Computed values

crystal & symmetry & case & functional & remark & result \\
\hline
InGaO3 & R-3 & (10-11) surface, ending in O over Ga, from the bulk band edges & HSE06 & - & VBM depth below vacuum 8.95 eV \\
BiSc(BO3)2 & R-3 & interstitial O, in the growth that favours it most & r2SCAN with HSE06 band edges & further charges may be stable & midgap formation energy 0.61 eV \\
antifluorite K2PtCl6 & Fm-3m & interstitial H, in the growth that favours it most & r2SCAN+rVV10 with HSE06 band edges & - & midgap formation energy 1.04 eV \\
In0.873Sb0.127P & F-43m & random alloy & r2SCAN+rVV10 & - & mean atomic volume 25.7 Å^3/atom \\